| formula | space group | system | observed | method | remark | result |
|---|---|---|---|---|---|---|
| WLaN2 | P4/mmm | - | - | hybrid DFT (HSE06) | - | density of states within about 0.4 eV of the Fermi level 0.265 states/eV per atom |
| L12 Rh3Ta | - | - | - | optB88-vdW | - | density of states within about 0.4 eV of the Fermi level 0.612 states/eV per atom |
| Al3Ni2CoRu2 | R3m | - | - | DFT (LDA) | - | density of states within about 0.4 eV of the Fermi level 0.798 states/eV per atom; spin polarisation near the Fermi level -33.40 %; largest spin moment on one atom 1.511 μB |
| CoNi | P4/nmm | 4 + 4 superlattice | CoNi (Fm-3m): ordered moment 1.8 μB (for Co, neutron diffraction) | TM | - | density of states within about 0.4 eV of the Fermi level 1.111 states/eV per atom; spin polarisation near the Fermi level -70.83 %; largest spin moment on one atom 1.725 μB |
| CuCo2Ti | P4/mmm | - | - | DFT (LDA) | - | density of states within about 0.4 eV of the Fermi level 0.885 states/eV per atom; spin polarisation near the Fermi level -34.38 %; largest spin moment on one atom 0.369 μB |
| ordered MoAs0.5P0.5 | Pmm2 | SL with (m, n) = (2, 2) | - | DFT-PBEsol | - | density of states within about 0.4 eV of the Fermi level 0.445 states/eV per atom |
| RuCo3Y2Ge4 | P-4m2 | - | - | MGGAC | - | density of states within about 0.4 eV of the Fermi level 0.548 states/eV per atom; spin polarisation near the Fermi level 9.68 %; largest spin moment on one atom 0.757 μB |
| CoIrSi | P4/nmm | - | - | DFT (LDA) | - | density of states within about 0.4 eV of the Fermi level 1.147 states/eV per atom |
| ordered AlAs0.5P0.5 | P-6m2 | SL with (m, n) = (3, 3) | - | DFT-PBEsol | - | density of states within about 0.4 eV of the Fermi level 0.188 states/eV per atom; shear modulus (Hill average) 44.49 GPa; Young's modulus (Hill average) 116.3 GPa; Poisson's ratio (Hill average) 0.306; longitudinal speed of sound in a polycrystal 6.375 km/s; transverse speed of sound in a polycrystal 3.367 km/s |
| CoNiCuSn | Amm2 | 1 + 1 superlattice | - | SOGGA | - | density of states within about 0.4 eV of the Fermi level 0.909 states/eV per atom; spin polarisation near the Fermi level -6.61 %; largest spin moment on one atom 0.423 μB |
| GaAl2WHf2 | C2/m | - | - | rMS-RPBEl | - | density of states within about 0.4 eV of the Fermi level 0.591 states/eV per atom |
| HgSnSe | Cmme | - | - | DFT-PBEsol | - | density of states within about 0.4 eV of the Fermi level 0.177 states/eV per atom |
| hcp indium metal | P6_3/mmc | - | - | DFT-PBEsol | - | density of states within about 0.4 eV of the Fermi level 0.468 states/eV per atom |
| Cu3CoCd2Mg2 | P4/mmm | SL with (m, n) = (2, 2) | - | r2SCAN-L | - | density of states within about 0.4 eV of the Fermi level 0.366 states/eV per atom; spin polarisation near the Fermi level -13.35 % |
| ordered Fe3Al0.5Ga0.5 | Pmmn | SL with (m, n) = (2, 2) | - | hybrid DFT (HSE06) | doubtful: the cells may be in different spin or electronic states, so their differences needn't come from the stated change | density of states within about 0.4 eV of the Fermi level 0.414 states/eV per atom; spin polarisation near the Fermi level -44.92 %; largest spin moment on one atom 2.983 μB |
| Pt6Sr2BC | P4mm | SL with (m, n) = (1, 1) | - | hybrid DFT (HSE06) | - | density of states within about 0.4 eV of the Fermi level 0.215 states/eV per atom |
| Rh2La2B2CN | P4mm | SL with (m, n) = (1, 1) | - | DFT (r2SCAN) | - | density of states within about 0.4 eV of the Fermi level 0.301 states/eV per atom |
| Ag2YbLiSbP | P-3m1 | SL with (m, n) = (2, 2) | - | hybrid DFT (HSE06) | - | density of states within about 0.4 eV of the Fermi level 0.381 states/eV per atom |
| RuMnP4 | P2/m | - | - | MS-PBEl | - | density of states within about 0.4 eV of the Fermi level 0.265 states/eV per atom; spin polarisation near the Fermi level -89.38 %; largest spin moment on one atom 1.133 μB |
| Cu5Ti | Cmmm | - | - | BEEF-vdW | - | density of states within about 0.4 eV of the Fermi level 0.761 states/eV per atom |
| PtYSi2 | Cmcm | - | - | vdW-DF-cx | - | density of states within about 0.4 eV of the Fermi level 0.328 states/eV per atom |
| InCu3 | Pmmn | - | - | DFT (r2SCAN) | - | density of states within about 0.4 eV of the Fermi level 0.305 states/eV per atom |
| Pb2Tl2KCs | P4mm | - | - | r2SCAN+D3(BJ) | - | density of states within about 0.4 eV of the Fermi level 0.364 states/eV per atom |
| CrB-type yttrium monosilicide | Cmcm | - | - | r2SCAN+rVV10 | - | density of states within about 0.4 eV of the Fermi level 0.492 states/eV per atom |